r2SCAN+rVV10 predicts that C10H11NO3S [P-1, #2] has a mean atomic volume of 9.2 Å³ per atom.

r2SCAN+rVV10 gives C8H12MgN2O8 [P2_1/c, #14] a mean atomic volume of 8.0 Å³ per atom.

r²SCAN gives Ac4Re6O19 [I23, #197] a mean atomic volume of 13.4 Å³ per atom.

r²SCAN gives Ag6ZnAl2 [C2/c] a mean atomic volume of 16.4 Å³ per atom.

r²SCAN gives YNi4Cu8 [I4/mmm, #139] a mean atomic volume of 12.4 Å³ per atom.

r²SCAN gives Sc5Pt4Si6 [Immm, #71] a mean atomic volume of 16.6 Å³ per atom.

r²SCAN gives Na2Bi(AsO4)(CO3) [P2_1/m, #11] a mean atomic volume of 15.1 Å³ per atom.

r²SCAN gives Ca6In2N [Fm-3m, #225] a mean atomic volume of 28.1 Å³ per atom.